DFT results

Calculations on the reaction As-Se + HCl → As-Cl + H-Se of one molecule with one As-Se bond in As2Se3 in the amorphous state (at one 2.43 Å bond picked for a low transition state and for a low product, with the attacked As bonded to 3 Se, and the leaving Se to 2 As at an angle of 88° to the bond, at the transition state) with r²SCAN+rVV10 (remark: a learned potential made the glass; the highest of 2 saddles; a higher saddle may lie on the way) yield an imaginary frequency (rest of the glass fixed) of 301 cm⁻¹, a distance between the attacked As and the leaving Se of 2.57 angstrom, a distance between the attacked As and the Cl of the molecule of 3.20 angstrom, a separation between the incoming molecule's Cl and the transferred H of 2.03 angstrom and a Se···H distance (leaving atom to transferred atom) of 1.54 angstrom.
Calculations on the reaction Ge-S + H2S → Ge-SH + H-S of one molecule with one Ge-S bond in GeS2 in the amorphous state (at one 2.42 Å bond picked for a low product, with the attacked Ge bonded to 2 S, and the leaving S to 2 Ge at an angle of 89° to the bond, at the transition state) with r²SCAN+rVV10 (remark: a learned potential made the glass; leaves out any barrier to the bond's final parting) yield an imaginary frequency (rest of the glass fixed) of 596 cm⁻¹, a distance between the attacked Ge and the leaving S of 2.69 angstrom, a distance between the attacked Ge and the S of the molecule of 2.41 angstrom, a separation between the incoming molecule's S and the transferred H of 1.72 angstrom and a S···H distance (leaving atom to transferred atom) of 1.56 angstrom.
Calculations on the reaction Hf-O + H2 → Hf-H + H-O of one molecule with one Hf-O bond in Hf2Si2O5N2 in the amorphous state (at one 1.96 Å bond picked for a low transition state, with the attacked Hf bonded to 4 O and 2 N, and the leaving O to 1 Si and 1 Hf at an angle of 131° to the bond, at the transition state) with r²SCAN+rVV10 (remark: a learned potential made the glass; the attacked bond doesn't fully break) yield an imaginary frequency (rest of the glass fixed) of 522 cm⁻¹, a distance between the attacked Hf and the leaving O of 2.14 angstrom, an internuclear distance r between the target hafnium and the molecule's hydrogen atom that attacks it of 2.02 angstrom, a distance of the transferred hydrogen from the incoming molecule's attacking hydrogen of 1.16 angstrom and an O···H distance (leaving atom to transferred atom) of 1.12 angstrom.
Calculations on the reaction Si-CH3 + CH3OH → Si-OCH3 + CH4 of one molecule with one Si-CH3 bond in organosilicate glass (SiCOH) with one methyl group to each Si (modelled as Si22C22O33H66) (at one 1.85 Å bond picked for a low product, with the attacked Si bonded to 3 O and 1 C, and the leaving C to 3 H and 1 Si at angles of 111°, 111° and 112° to the bond, at the transition state) with r²SCAN+rVV10 (remark: the glass is a bond-switching model) yield an imaginary frequency (rest of the glass fixed) of 1130 cm⁻¹, a distance between the attacked Si and the leaving C of 2.17 angstrom, a distance between the attacked Si and the O of the molecule of 1.79 angstrom, a separation between the incoming molecule's O and the transferred H of 1.11 angstrom and a C···H distance (leaving atom to transferred atom) of 1.50 angstrom.
With r²SCAN+rVV10, we obtain for the reaction In-O + H2 → In-H + H-O of one molecule with one In-O bond in In2O3 in the amorphous state (at one 2.05 Å bond picked for a low product, with the attacked In bonded to 5 O, and the leaving O to 3 In at angles of 100° and 141° to the bond, at the transition state) (remark: a learned potential made the glass; reducing the cations instead may be far more favourable; the attacked bond doesn't fully break) an imaginary frequency (rest of the glass fixed) of 593 cm⁻¹, a distance between the attacked In and the leaving O of 2.18 angstrom, an internuclear distance r between the target indium and the molecule's hydrogen atom that attacks it of 2.50 angstrom, a distance of the transferred hydrogen from the incoming molecule's attacking hydrogen of 0.95 angstrom and an O···H distance (leaving atom to transferred atom) of 1.24 angstrom.
Calculations on the reaction Si-O + H2 → Si-H + H-O of one molecule with one Si-O bond in regular-density glassy SiO2 (structure created by bond switching) (at one 1.64 Å bond picked for a low transition state, with the attacked Si bonded to 4 O, and the leaving O to 2 Si at an angle of 129° to the bond, at the transition state) with r²SCAN+rVV10 (remark: the glass is a bond-switching model) yield an imaginary frequency (rest of the glass fixed) of 1100 cm⁻¹, a distance between the attacked Si and the leaving O of 1.84 angstrom, an internuclear distance r between the target silicon and the molecule's hydrogen atom that attacks it of 1.65 angstrom, a distance of the transferred hydrogen from the incoming molecule's attacking hydrogen of 1.15 angstrom and an O···H distance (leaving atom to transferred atom) of 1.13 angstrom.
Calculations on the reaction Si-CH3 + HBr → Si-Br + CH4 of one molecule with one Si-CH3 bond in organosilicate glass (SiCOH) with CH3/Si = 1/3 (Si30C10O55H30 model) (at one 1.84 Å bond picked for a low product, with the attacked Si bonded to 3 O and 1 C, and the leaving C to 3 H and 1 Si at angles of 111°, 111° and 111° to the bond, at the transition state) with r²SCAN+rVV10 (remark: the glass is a bond-switching model) yield an imaginary frequency (rest of the glass fixed) of 166 cm⁻¹, a distance between the attacked Si and the leaving C of 2.33 angstrom, a distance between the attacked Si and the Br of the molecule of 3.25 angstrom, a separation between the incoming molecule's Br and the transferred H of 2.10 angstrom and a C···H distance (leaving atom to transferred atom) of 1.19 angstrom.
With r²SCAN+rVV10, we obtain for the reaction Mg-O + NH3 → Mg-NH2 + H-O of one molecule with one Mg-O bond in CaMgSi2O6 in the amorphous state (at one 2.1 Å bond picked for a low transition state, with the attacked Mg bonded to 5 O, and the leaving O to 1 Si, 2 Mg and 1 Ca at angles of 94°, 96° and 163° to the bond, at the transition state) (remark: a learned potential made the glass; other bonds change too) an imaginary frequency (rest of the glass fixed) of 98 cm⁻¹, a distance between the attacked Mg and the leaving O of 2.99 angstrom, a distance between the attacked Mg and the N of the molecule of 2.09 angstrom, a separation between the incoming molecule's N and the transferred H of 1.55 angstrom and an O···H distance (leaving atom to transferred atom) of 1.09 angstrom.
With r²SCAN+rVV10, we obtain for the reaction Si-Si + HCl → Si-Cl + H-Si of one molecule with one Si-Si bond in Si-rich a-SiN:H with 13 at.% H (Si52N56H16 model) (at one 2.43 Å bond picked for a low transition state, with the attacked Si bonded to 3 N and 1 Si, and the leaving Si to 1 H, 2 N and 1 Si at angles of 106°, 110° and 117° to the bond, at the transition state) (remark: the glass is a bond-switching model; the highest of 2 saddles; the attacked bond doesn't fully break; a higher saddle may lie on the way) an imaginary frequency (rest of the glass fixed) of 831 cm⁻¹, a distance of the leaving Si from the Si under attack of 2.71 angstrom, a distance between the attacked Si and the Cl of the molecule of 3.55 angstrom, a separation between the incoming molecule's Cl and the transferred H of 1.74 angstrom and a Si···H distance (leaving atom to transferred atom) of 1.85 angstrom.